compound & space group & system & observed & theory & calculated electronic band gap [eV] \\
\hline
BaSrNiSbO6 & F-43m & (001) biaxial strain, ε = -1% & - & SCAN+rVV10 & 0.00 \\
carborundum & P-4m2 & (001) biaxial strain, ε = -0.5% & unstrained SiC (phase not stated): band gap 3.0 eV (298 K) & GFN1-xTB (tight binding) & 0.00 \\
AlBPSb & Pm & (001) biaxial strain, ε = -2% & - & r2SCAN meta-GGA & 0.00 \\
C4H4GaI3N2 & P-1 & (010) biaxial strain, ε = -3.6% & - & r²SCAN+D3(BJ) & 2.42 \\
Ag2HfSe3 & C2/m & at 3 GPa & - & r2SCAN meta-GGA & 0.87 \\
Sn2SiSSe5 & P3m1 & - & - & HSE06 hybrid DFT & 0.83 \\
Al2Ga2N3As & P3m1 & -1.2% [0001] uniaxial strain & - & HSE06 hybrid DFT & 0.00 \\
NaLuSe2 & R-3m & lattice parameters set to NaGdSe2 values & - & LDA (VWN) & 1.93 \\
CaLaNi4As4 & P4/mmm & - & - & HSE06 hybrid DFT & 0.00 \\
Y2CoNi & P4/mmm & - & - & PBEsol+DMFT & 0.00 \\
HgZn3S4 & R3m & - & - & DD-r²SCANH & 2.16 \\
Mg3Cd2HgSe6 & P3m1 & at 2 GPa & - & ωB97X & 5.97 \\